Formula & Theory & Remark & log10 k$_{des}$(200 °C) in s⁻¹ & log10 k$_{des}$(300 °C) in s⁻¹ & log10 k$_{des}$(400 °C) in s⁻¹ \\
\hline
MoOI$_{4}$ adsorbed on the Mo (321) facet & detailed balance with unit sticking on RPBE//rev-vdW-DF2 & the same calculation in rev-vdW-DF2 missed its lab check on binding energies; some starts fell apart, so it may be short-lived & -43.0 & -32.4 & -24.9 \\
cyclo-CH$_{2}$CH$_{2}$CH$_{2}$CH$_{2}$CH$_{2}$_ads at the Ru(0001) surface & detailed balance with unit sticking on r2SCAN+rVV10//rev-vdW-DF2 & the same calculation in rev-vdW-DF2 missed its lab check on binding energies & 7.8 & 9.2 & 10.2 \\
MoBr$_{3}$ adsorbed on the Si-terminated (112) surface of tetragonal MoSi$_{2}$ & detailed balance with unit sticking on RPBE//rev-vdW-DF2 & the same calculation in rev-vdW-DF2 missed its lab check on binding energies & -19.7 & -13.1 & -8.4 \\